monoclinic AlGa4Sb2As3 [Cm, no. 8] by PET-OMAD-S (machine-learned potential) -> aggregate compressional wave velocity V_P 4.450 km s⁻¹, shear sound speed (polycrystalline) 2.558 km s⁻¹, θ_D^el 289.5 K